sX-LDA run on MgSnSi2O7 (space group C2) finished: photon energy at which the absorption coefficient reaches 10 μm⁻¹ = 6.552 eV, reflectance at 589 nm = 6.429 %, refractive index at 589 nm = 1.679, extinction coefficient k at 589 nm = 0.000, refractive index at 193 nm = 1.988, extinction coefficient k at 193 nm = 0.119
r2SCAN+D3(BJ) run on SiH3F (space group P21/c, No. 14), +0.75% shear strain between [001] and [010] finished: strain-induced change in total energy = 0.008 meV/atom, stress in shear = 0.027 GPa